CrCo3 (space group Pm-3m) by rSCAN → E$_{form}$ 0.3 eV atom⁻¹
BeCd3S4 (space group I-42m) by DFT (PBEsol) → E$_{form}$ -0.7 eV atom⁻¹
Mg$_3$Y$_3$ZnSi$_2$ (space group P$\bar{6}$2m) by DFT (PBEsol) → E$_{form}$ -0.5 eV atom⁻¹
ScAgTe$_2$ (space group P$\bar{4}$m2) by r2SCAN+D3(BJ) → E$_{form}$ -0.8 eV atom⁻¹
Au$_3$ZnAl$_2$ (space group P4/mmm) by HSE06 hybrid DFT → E$_{form}$ -0.3 eV atom⁻¹
MgCdGe2BiAs3 (space group P1) by DFT-LDA → E$_{form}$ -0.1 eV atom⁻¹
ScCo2Zr (space group Fm-3m) by RPA@PBEsol (remark: doubtful: it includes the strain energy of another functional's geometry) → E$_{form}$ -0.3 eV atom⁻¹
IrSi$_2$ (space group Pnnm) by MACE-MPA-0 (machine-learned potential) → E$_{form}$ -0.4 eV atom⁻¹
Ge₂SSeTe₂ (space group Imm2, orthorhombic) by N12 → E$_{form}$ 0.1 eV atom⁻¹
VWSi$_2$C$_4$ (space group P3m1) by PET-OMAD-S (machine-learned potential) → E$_{form}$ 0.1 eV atom⁻¹
MoTi$_4$C$_5$ (space group I4/m) by r2SCAN meta-GGA → E$_{form}$ -0.9 eV atom⁻¹
Cu2GaBSe4 (space group I-4) by PET-OMAD-S (machine-learned potential) → E$_{form}$ -0.3 eV atom⁻¹
Hf$_2$NSe (space group R3m) by DFT (PBEsol) → E$_{form}$ -1.4 eV atom⁻¹
NaBeSb (space group P63/mmc) by MACE-MPA-0 (machine-learned potential) → E$_{form}$ -0.2 eV atom⁻¹
AgCu2AsS4 (space group Pmn21) by DFT-LDA (remark: doubtful: it includes the strain energy of another functional's geometry) → E$_{form}$ -0.2 eV atom⁻¹
BaMoN$_2$ (space group P4/nmm) by HSE06 hybrid DFT → E$_{form}$ -0.4 eV atom⁻¹